Computed values

- AlGa7P7Sb in Cm: HSE06@PBE calculated bandgap energy 0.99 eV
- TaSrNO2(010) in Pmc2_1, no. 26, film thickness 5.7 Å: DFT-PBEsol ionisation energy 3.72 eV
- diamond cubic Sn(110), 4.6-Å-thick slab passivated with hydrogen: DFT-PBE (remark: doubtful: it includes the strain energy of another functional's geometry) surface energy referenced to the bulk and molecular H2 0.471 J/m^2
- InLiS2, slab cut parallel to the (11-20) plane, around 8 Å in thickness, indices relative to the ordered structure's axes, outermost S exchanged for Se: HSE06@PBE EA 3.58 eV
- MnWAs(100) in P4/nmm, no. 129, film thickness 9.4 Å: DFT-PBEsol (remark: doubtful) workfunction 4.82 eV
- GaAl3As3Bi in R3m, Zn substituting for Ga, 1 in 4: PET-OMAD-S (machine-learned potential) ΔE_sub 0.25 eV
- Ni2SrGe2(101) in I4/mmm, no. 139, film thickness 7.7 Å: DFT-PBE workfunction 4.38 eV
- MoGeSi in I4mm, neutral Mo-on-Ge antisite, 27-atom cell, from the pure elements: PET-OMAD-S (machine-learned potential) defect formation energy 2.02 eV